DFT results

We ran PBE+D3(BJ) on a (11-20)-oriented ordered Cd0.5Zn0.5S surface [P3m1, No. 156] (slab thickness = 7.9 Å) and found that its IP is 6.11 eV.
When a nanosheet of chromium(III) oxychloride (CrOCl) [Pmmn, No. 59] (1 ML) is calculated with LDA+U, the largest local spin magnetic moment μ_spin is 2.913 μB.
We ran LDA on Sr2TiSnO6 [I4/m, No. 87] and found that its cell length a is 5.531 Å, its cell length c is 7.967 Å, its ρ is 5.966 g/cm^3, its mean nearest-neighbour distance is 2.072 Å and its minimum nearest-neighbour distance is 1.936 Å.
We ran r²SCAN on a neutral P vacancy (VP) in chalcopyrite-type zinc germanium phosphide (32-atom host supercell) and found that its average outward relaxation of the first-neighbor shell around the defect is 0.060 Å and its maximum atomic displacement in the host lattice is 0.398 Å.
When a sheet of GaS [R-3m] (2 layers) is calculated with PBE0+D3(BJ)-ATM, the CBM depth below vacuum is 3.18 eV.
We ran GGA-PBEsol on a (100)-oriented IrCoNiSi6 surface [Imm2, No. 44] (slab thickness = 5.7 Å) and found that its E_vac − E_F is 4.93 eV.
We ran GGA-PBE on TaNb [Pm-3m] and found that its ρ is 12.48 g/cm^3, its mean nearest-neighbour distance is 2.871 Å, its Ta–neighbour distance averaged over the 8 closest atoms is 2.871 Å and its Nb–neighbour distance averaged over the 8 closest atoms is 2.871 Å.
When a neutral Se vacancy (VSe) (next to 1 Cd and 3 Hg) in CdHgZn2Se4 [P3m1, No. 156] (32-atom host supercell) is calculated with GGA-PBEsol, the computed largest energy gap near the Fermi level is 0.465 eV and the computed E_gap (HOMO-LUMO) is 0.465 eV.
When a neutral Zr vacancy (VZr) in ordered Hf0.6Zr0.4N [C2/m, No. 12] (30-atom host supercell) is calculated with GGA-PBEsol, the density of states N(E) averaged over approximately E_F ± 0.4 eV is 0.259 states/eV per atom.
When a (100)-oriented KMnP surface [P4/nmm, No. 129] (slab thickness = 5.7 Å) is calculated with GGA-PBE (remark: not the ground state; doubtful), the density of states N(E) averaged over approximately E_F ± 0.2 eV is 0.475 states/eV per atom and the spin polarization near the Fermi level is -23.22 %.
We ran GGA-PBE on a (11-20)-oriented ZnLa2P2Te surface [P-6m2, No. 187] (slab thickness = 9.2 Å) and found that its CBM depth below vacuum is 3.32 eV.
When a (100)-oriented surface of titanium monosilicide (TiSi) [Cmmm, No. 65] (slab thickness = 7.2 Å) is calculated with LDA (remark: doubtful), the density of states N(E) averaged over approximately E_F ± 0.2 eV is 0.709 states/eV per atom.
When Li2TaNbO6 [R3] is calculated with LAK, the computed largest energy gap near the Fermi level is 4.724 eV and the computed E_gap (HOMO-LUMO) is 4.724 eV.
We ran GGA-PBEsol on ordered Sc0.6In0.4N [C2/m, No. 12] and found that its bulk modulus is 202 GPa.
When a (100)-oriented ZrSnTe surface [P4/nmm, No. 129] (slab thickness = 4.1 Å) is calculated with GGA-PBE, the E_vac − E_F is 4.41 eV.
When a (11-20)-oriented Zn2AsBr surface [R3m, No. 160] (slab thickness = 6.1 Å) is calculated with LDA, the mean nearest-neighbour distance is 2.357 Å, the film thickness measured between the outermost atomic centers is 4.651 Å and the minimum nearest-neighbour distance is 2.299 Å.
We ran HSE03 on a (11-20)-oriented MgMnMo2N4 surface [P-3m1, No. 164] (slab thickness = 7.1 Å) (remark: doubtful: this k-mesh is coarse for a metal) and found that its E_vac − E_F is 4.18 eV.
When InGa2N3 [Cm, No. 8] is calculated with GGA-PBE, the Ga–neighbour distance averaged over the 4 closest atoms is 1.988 Å.
We ran RPBE on a (11-20) thin film of germanium telluride (GeTe) (around 10 angstroms thick, outermost germanium swapped out for lead) and found that its computed E_g (direct) is 0.319 eV.
When In2ScGa3N6 [Cm, No. 8] is calculated with MACE-MPA-0 (machine-learned potential), the isotropic shear modulus μ (Hill approximation) is 59.55 GPa, the Young's modulus (Voigt–Reuss–Hill average) is 153.7 GPa, the highest zone-center phonon frequency of the computed cell is 639.2 cm⁻¹, the Poisson's ratio ν_H in the Hill approximation is 0.290, the isotropic aggregate V_P is 5.899 km/s and the polycrystalline shear wave velocity is 3.206 km/s.
We ran WC on a (110) thin film of mercury sulfide (HgS) (around 12 angstroms thick, outermost sulfur swapped out for selenium) and found that its IP is 5.26 eV.
When In2AsN [P4/mmm] is calculated with vdW-DF-C09 (remark: doubtful), the density of states N(E) averaged over approximately E_F ± 0.4 eV is 0.391 states/eV per atom.
We ran GGA-PBE on CoNiSi2 [Pmn21, No. 31] and found that its density of states N(E) averaged over approximately E_F ± 0.2 eV is 0.356 states/eV per atom.
We ran LDA on a sheet of PbBr2 [R-3m] (3 layers) and found that its IP is 7.13 eV.